Calculated properties

* KYF4 (R-3m), (11-20) surface, 8.1 Å film: r²SCAN+SOC surface energy 0.5 J/m²
* SiGe (C2/c), (001) surface, 9.6 Å film, hydrogen-capped: DFT-LDA electron affinity 4.0 eV
* tetragonal InGa2P3 (I-4m2), point defect Ge_{Ga}, substituted fraction x = 1/10: GGA-PBEsol substitution energy 1.6 eV
* As2Se3, neutral point defect V_{Se} (site 1 of 3) in a sheet, 30-atom host supercell: PBE0@PBE calculated widest gap near the Fermi level 2.228 eV, calculated gap between filled and empty levels 2.228 eV
* rhombohedral Sb2S3 (R-3m), atomically thin sheet, 1-layer-thick film: r²SCAN electron affinity 5.0 eV
* rhombohedral KBrF6(11-20) slab (R-3), 3.8 Å slab: GGA-PBEsol electron affinity 4.6 eV
* Heusler LiAg2In, point defect Sn_{Li}, substituted fraction x = 1/8: GGA-PBEsol substitution energy 1.0 eV
* rhombohedral Sb2SeTe2 (R-3m), atomically thin sheet, layer count 3: HSEsol (remark: doubtful) electron affinity 4.3 eV
* orthorhombic HfTi2V2N5 (Immm): GGA-PBEsol lattice constant a 2.985 Å, lattice constant b 4.232 Å, lattice constant c 14.97 Å, density 7.838 g/cm³, mean distance to the nearest neighbour 2.073 Å, shortest distance between two atoms 2.045 Å
* orthorhombic CaF2(010) slab (Pmc21), 8.3 Å slab: GGA-PBE surface energy 0.6 J/m² [observed: CaF2 (Fm-3m): surface energy 0.45 J/m² (experimental)]
* gamma-TiCu (P4/nmm), (100) surface, 6.2 Å film: GGA-PBE work function 3.6 eV
* trigonal WSiC2 (P3m1): PET-OMat-S (machine-learned potential) bulk modulus 217 GPa
* Cd2ZnS2Se (Imm2), (100) surface, 4.1 Å film: GGA-PBEsol surface energy 0.3 J/m²
* hexagonal Ba3N (P63/mcm): r²SCAN+rVV10 density of states within about 0.4 eV of the Fermi level 0.767 states/eV per atom
* cubic PdSbSe (P213), point defect Br_{Se}, substituted fraction x = 1/8: GGA-PBEsol lattice constant a 6.337 Å, mean distance from the doped site to its 4 nearest neighbours 2.727 Å, change in volume per atom 1.191 %
* cubic CoCu2(110) slab (Fm-3m), 9.8 Å slab: GGA-PBE work function 4.5 eV
* orthorhombic SbSeI (Pnma), neutral point defect I_{i}, 24 atoms per supercell, pure elements as reference: r²SCAN+D3(BJ) formation energy 2.3 eV
* MgAl2H8, sheet: r²SCAN ionization potential 8.2 eV
* zinc-blende InSb (F-43m), point defect Cd_{In}, substituted fraction x = 1/16: GGA-PBEsol calculated gap between filled and empty levels 0.000 eV
* hexagonal InN(10-10) slab, 15.3 Å slab: r²SCAN+D3(BJ)-ATM ionization potential 5.2 eV
* ZrTiSe4 (P2/m): r²SCAN density of states at the Fermi level 0.101 states/eV per atom
* monoclinic HfO2(001) slab (P21/c), 5.2 Å slab: PW91 electron affinity 2.7 eV [observed: HfO2 (phase not stated): electron affinity 2.7 eV]
* orthorhombic HfSn3O8 (Pmmm), neutral point defect V_{O} (site 4 of 4), 24 atoms per supercell, pure elements as reference: GGA-PBEsol (remark: doubtful: it includes the strain energy of another functional's geometry) formation energy 3.7 eV
* δ′-NbN (P63/mmc), point defect Ta_{Nb}, substituted fraction x = 1/18: GGA-PBE substitution energy 0.1 eV
* rhombohedral NaLiNb2O6 (R3), point defect N_{O} (3-fold site), x_N = 16.7%: GGA-PBE net spin moment of the cell 1 μB, largest spin moment on one atom 0.849 μB
* trigonal Mo3CrN4(10-10) slab (P-3m1), 9.8 Å slab: GGA-PBE (remark: doubtful) density of states within about 0.2 eV of the Fermi level 0.592 states/eV per atom
* rutile-type VF2: HSE net magnetic moment 1.0 μB per atom
* cubic ScIn3N4 (Pm-3m), neutral point defect V_{N} (next to 6 In), 32 atoms per supercell, pure elements as reference: GGA-PBE (remark: doubtful: it includes the strain energy of another functional's geometry) formation energy 1.5 eV
* trigonal NbTiN2(11-20) slab (P3m1), 4.8 Å slab: GGA-PBE mean distance to the nearest neighbour 1.948 Å, distance between the film's outermost nuclei 3.475 Å, shortest distance between two atoms 1.909 Å
* hcp Ru, neutral point defect Ru_{i}, 36 atoms per supercell, pure elements as reference: SevenNet-l3i5 (machine-learned potential) formation energy 7.2 eV
* CrSi (P213), (001) surface, 9.1 Å film: GGA-PBEsol (remark: doubtful) surface energy 2.5 J/m²
* orthorhombic Nb2AsP (Imm2), neutral point defect V_{Nb} (next to 2 As and 4 P), -0.75% biaxial strain in the (001) plane ({001} in the parent tetragonal cell), 36-atom supercell: GGA-PBEsol density of states within about 0.4 eV of the Fermi level 0.445 states/eV per atom